- MgZnO2 (R-3m), strained +1.8% in shear between [0001] and [11-20]: DFT-HSE06 theoretical electronic band gap 4.42 eV [experiment: Mg0.5Zn0.5O (alloy): band gap = 4.5 eV (film, metastable solid solution)]
- Ge2Si (I-4m2): HSE12s theoretical electronic band gap 1.01 eV
- TiNi2 (Cmcm): DFT-r2SCAN (remark: doubtful: the average over energy may be far from the value at the Fermi level itself, and can even change the other way) mean density of states in a window of roughly ±0.2 eV centred on E_F 0.859 states/eV per atom
- CdSnPAs (I212121), +2% biaxial strain in the (100) plane, other dimensions held: PET-OMAD-S (machine-learned potential) minimum optical phonon frequency ω_min at the Γ point (imaginary modes negative) 54.08 1/cm